Calculated properties

formula	symmetry	system	functional	remark	work function [eV]
CoNiCu6(11-20) surface	R3m	slab thickness = 6.2 Å	r²SCAN	-	4.41
AgCu2Sn4	R-3m	(10-11) surface, 11.2 Å film	GGA-PBEsol	-	4.25
LaTiNi2Ge2(11-20) surface	P-3m1	slab thickness = 4.1 Å	TASK	-	3.31
Rh2NiGe(110) surface	Fm-3m	slab thickness = 8.3 Å	r²SCAN	-	4.67
Co2ZnSi	-	film with its surfaces parallel to the (110) planes, ~11 Å thick, indexed on the ordered crystal's axes, outermost Co replaced by Fe	HSE	doubtful	4.56
Hf4ZrCo5	P4/mmm	(101) surface, 9.2 Å film	HISS	-	3.93
CoCuSn6(10-10) surface	R-3	slab thickness = 5.3 Å	GGA-PBEsol	-	4.51
FePd6Zn5(100) surface	C2/m	slab thickness = 13.0 Å	GGA-PBEsol	-	4.85
TaRh2(001) surface	Cmcm	slab thickness = 9.7 Å	r2SCAN+SOC	-	4.64
RuFeP4(110) surface	P2/m	slab thickness = 9.7 Å	r²SCAN	-	5.00
Sc2TeSe(11-20) surface	P-6m2	slab thickness = 7.7 Å	r²SCAN	-	3.38
WMo2Si6(001) surface	Fmmm	slab thickness = 13.6 Å	GGA-PBEsol	-	4.25
Mn4FeNi5	C2/m	(100) surface, 11.5 Å film	HSE	-	3.79
Sr2AgZn(010) surface	Amm2	slab thickness = 4.5 Å	GGA-PBEsol	-	2.63
Hf4AuGaN2	P-6m2	(11-20) surface, 8.0 Å film	r²SCAN	-	3.40
Ru5Ir6Co(001) surface	Immm	slab thickness = 11.3 Å	r2SCAN+rVV10	-	5.32
IrCo2Ni2Al5(110) surface	P4mm	slab thickness = 8.2 Å	GGA-PBEsol	-	4.93
Mo3Zn2N(001) surface	P4132	slab thickness = 10.1 Å	HSE	-	4.19
TaRu2In(110) surface	Fm-3m	slab thickness = 8.9 Å	WC	-	4.55
SnAu(110) surface	Pm-3m	slab thickness = 9.9 Å	HSE	doubtful	4.33
Sc3Cu(010) surface	Immm	slab thickness = 9.5 Å	HISS	-	3.28
Pd2AsTe	-	film with its surfaces parallel to the (11-20) planes, thickness ≈ 8 Å, S substituted for the outermost Te	HSE	-	5.15
Ni2CuAl2(11-20) surface	P3m1	slab thickness = 7.9 Å	HSE	-	4.54
Au6Ag5Ge(001) surface	Immm	slab thickness = 12.2 Å	SG4	doubtful: the k-mesh, or the interpolation on it, may be too coarse	4.57